CaAg₂TeSe₄ [Imma], (110) slab, 11.3 Å film by HSE06 (remark: doubtful: it includes the strain energy of another functional's geometry) -> surface energy per unit area 0.2 J/m²
La₈AgCu₂ [C2/m], (110) slab, 5.0 Å film by PBEsol -> surface energy per unit area 0.9 J/m²